{"formula": "SiO2 molecular sieve with the ATO structure at 1 bar and 345 K", "xc": "PBE-D3(BJ)", "framework energy above the quartz analogue [kJ/mol per T]": 8.5}